DFT results

Formula  Space group  Case  Method  Energy relative to the unstrained structure [meV/atom]  Uniaxial stress (tension positive) [GPa]
TlScF4  P4/mmm  +1% uniaxial strain along [001]  DFT (LDA)  0.244  0.908